DFT results

| crystal | space group | functional | remark | result |
|---|---|---|---|---|
| Zn2SiO4-V | Imma | DFT-r2SCAN | without LO-TO splitting | maximum zone-center phonon frequency (no LO-TO splitting) 916 cm-1 |
| GaAl(PO4)2 | C2 | DFT-r2SCAN | - | one-dimensional rms displacement of Ga atoms at 298 K 0.099 Å; one-dimensional rms displacement of Al atoms at 298 K 0.098 Å; one-dimensional rms displacement of P atoms at 298 K 0.095 Å; one-dimensional rms displacement of O atoms at 298 K 0.133 Å |